Calculated properties

Q: What does HSE give for Mg2TiGeN4 (Pmn21)?
A: The density ρ is 3.897 g cm⁻³, the mean NN distance is 1.916 Å, the lattice constant a is 6.484 Å, the b-axis length is 5.754 Å, the unit cell dimension c is 5.142 Å and the average nearest-neighbor distance around Ge (CN = 4) is 1.869 Å.